DFT results

| Crystal | Space group | Theory | Remark | ΔE$_{mix}$ vs. C2/c KAlS$_{2}$ and C2/c KAlSe$_{2}$ [meV atom⁻¹] |
|---|---|---|---|---|
| Al2 K2 S3 Se1 | P1 | DFT-LDA | doubtful: it includes the strain energy of another functional's geometry | 1.896 |
| Al1 K1 S1 Se1 | C2 | DFT-LDA | doubtful: it includes the strain energy of another functional's geometry | 4.528 |